- tetragonal titanium ruthenium silicide Ti₄Ru₅Si in P4/mmm: PET-OMAD-S (machine-learned potential) (remark: without LO-TO splitting) highest-frequency Γ mode without LO–TO splitting 428 cm⁻¹
- scheelite-type YVO4 in I41/a, Ir substituting for V, 25% Ir: LAK net μ_spin per cell 2 μ_B, largest on-site spin moment 1.194 μ_B
- tetragonal intermetallic Mg₈La in I4/mmm, (110)-oriented surface, thickness t = 13.6 Å: PBEsol D(E) averaged from about 0.2 eV below to about 0.2 eV above EF 0.633 states/eV per atom
- rhombohedral intermetallic Sc₄Ag₂ZnGa in R3̄m, (112̄0)-oriented surface, thickness t = 11.8 Å: r2SCAN surface formation energy 1.32 J/m2